Calculated properties

Crystal; Symmetry; Functional; Result; measured
Al₄O₂(BO₄)(BO₃); Cmc2₁, no. 36; r2SCAN+rVV10; "density 3.03 g/cm³; energy above competing phases 39 meV/atom; cohesive energy 6.63 eV/atom"; -
ScMgHf₁₄C₈N₈; Pm, no. 6; r2SCAN meta-GGA; "density 12.01 g/cm³; cohesive energy 7.59 eV/atom; states at Fermi level 0.153 per eV per atom"; -
CaSnF₆; R3̄, no. 148; rev-vdW-DF2; "density 3.52 g/cm³; energy above competing phases -88 meV/atom"; -
titanium(IV) sulfide (TiS₂); P6₃/mmc, no. 194; r2SCAN+rVV10; "density 3.25 g/cm³; cohesive energy 5.04 eV/atom; states at Fermi level 0.131 per eV per atom"; "TiS2 (P-3m1): cohesive energy = 4.94 eV per atom (heats of formation); TiS2 (hexagonal, P-3m1): density = 3.22 g/cm³"